| Crystal | Functional | Remark | Base-10 logarithm of the doping limit per cm³ |
|---|---|---|---|
| gallium-doped germanium grown at 850 °C with a dopant concentration of 10^19.63 cm⁻³ | r2SCAN | in holes, at the solubility limit | 20.91 |